Calculated properties

PdPtCo2Ge2 (space group P4mm); DFT (PBEsol); density of states within about 0.4 eV of the Fermi level 0.982 states/eV per atom; spin polarisation near the Fermi level -35.14 %; largest spin moment on one atom 0.436 μB
Sc5Ir6Sn (space group C2/m), Ti_Sc (site 2 of 3), 1/10 substitution; rev-vdW-DF2; density of states within about 0.4 eV of the Fermi level 0.337 states/eV per atom
Mg5Y6Bi (space group Immm), neutral V_Mg (site 2 of 3), cell size N_atoms = 24; HSE03; density of states within about 0.4 eV of the Fermi level 0.818 states/eV per atom
PdAu3In (space group C2/c); r²SCAN+SOC; density of states within about 0.4 eV of the Fermi level 0.289 states/eV per atom
YPt2Zn (space group P4/mmm), neutral Zn-on-Y antisite, 32-atom cell; DFT (PBEsol); density of states within about 0.4 eV of the Fermi level 0.273 states/eV per atom
Y2NiN2 (space group I4/mmm), Mn_Ni, 1/5 substitution; DFT (PBEsol); density of states within about 0.4 eV of the Fermi level 0.368 states/eV per atom; spin polarisation near the Fermi level -21.97 %; net spin moment of the cell 3.225 μB; largest spin moment on one atom 2.788 μB
Zn3Al (space group P4/mmm), Ni_Zn (next to 4 Al and 8 Zn), 1/24 substitution; hybrid DFT (HSE06); density of states within about 0.4 eV of the Fermi level 0.245 states/eV per atom
Ag7Al (space group P4/mmm), Ge_Al, 1/4 substitution; hybrid DFT (HSE06); density of states within about 0.4 eV of the Fermi level 0.252 states/eV per atom